formula & space group & method & remark & net spin moment [μ_B/atom] \\
\hline
Cl$_{2}$O & I4$_{1}$/amd & r²SCAN+rVV10 & - & 0.0 \\
Ge3Si2O9 & C2 & r²SCAN+rVV10 & - & 0.0 \\
PtRb$_{2}$Br$_{4}$ & P4/mmm & rev-vdW-DF2 & - & 0.0 \\
Mg$_{2}$PoBr$_{2}$ & R$\bar{3}$m & HSE06+D3 & - & 0.0 \\
La$_{3}$PSe$_{3}$ & Pm$\bar{3}$m & r²SCAN+rVV10 & - & 0.0 \\
TaFeZn$_{2}$O$_{6}$ & R3 & r²SCAN+U & - & 0.0 \\
TlThNS & P-3m1 & hybrid DFT (HSE06) & - & 0.0 \\
Zr3VBe3Si3 & Amm2 & DFT (r2SCAN) & the magnetic order is undecided & 0.1 \\
SrInN & P4/nmm & r²SCAN+rVV10 & - & 0.0 \\
LiGeSbTe$_{3}$ & Cc & r²SCAN+rVV10 & - & 0.0 \\
RbCu3Br2Cl2 & C2 & DFT (r2SCAN) & - & 0.0 \\
Ta$_{3}$Sc & Fm$\bar{3}$m & DFT (r2SCAN) & - & 0.0 \\
CaPd2Al3 & P6/mmm & DFT-PBE & - & 0.0 \\
LiH$_{3}$Se$_{2}$ & C2/m & r²SCAN+rVV10 & - & 0.0 \\
AlInRb$_{2}$F$_{6}$ & Cm & r²SCAN+rVV10 & - & 0.0 \\
BaHI & P4/nmm & DFT-PBEsol & - & 0.0 \\
Tl$_{3}$Hg$_{4}$Pd$_{2}$Pr & I$\bar{4}$m2 & DFT-PBEsol & 4f moments left out & 0.0 \\
ScCN$_{2}$F & C2/c & hybrid DFT (HSE06) & - & 0.0 \\
Au$_{2}$Na & Fd$\bar{3}$m & DFT (r2SCAN) & - & 0.0 \\
PbICl & P-62m & r²SCAN+rVV10 & - & 0.0 \\
Bi$_{2}$Pd$_{2}$Ba$_{3}$S & Cmcm & DFT (r2SCAN) & - & 0.0 \\
orthorhombic Ga2RhPa & #63 & DFT-PBE & - & 0.0 \\
Pb$_{3}$TlS$_{3}$F & R3m & r²SCAN+rVV10 & - & 0.0 \\
NbH$_{3}$ & Pm$\bar{3}$n & DFT (r2SCAN) & - & 0.0 \\
VCrB4 & R3m & DFT-PBEsol & - & 0.0 \\
ZnHgSe$_{2}$ & P$\bar{4}$m2 & r²SCANh & - & 0.0 \\
Li$_{3}$PS$_{4}$ & R3m & DFT (r2SCAN) & - & 0.0 \\
Cu$_{2}$SrS$_{2}$ & I4/mmm & DFT (r2SCAN) & - & 0.0 \\
K$_{2}$SO$_{3}$ & P$\bar{3}$m1 & r²SCAN+rVV10 & - & 0.0 \\
WIn$_{2}$Ba$_{3}$O$_{9}$ & P$\bar{3}$m1 & DFT (r2SCAN) & - & 0.0 \\
Be$_{2}$RaS$_{3}$ & Cmcm & DFT (r2SCAN) & - & 0.0 \\
Ti3Cr3BP2 & P-62m & DFT (r2SCAN) & - & 0.4 \\